According to r2SCAN+rVV10, the reaction Si2Cl6 → SiCl3* + SiCl3* (dissociative adsorption; SiCl3 = trichlorosilyl) on clean anatase TiO₂(101) (1.16 nm² cell) has a length of the new Si-O bond in the product of 1.61 Å and a length of the new Si-Ti bond in the product of 2.68 Å.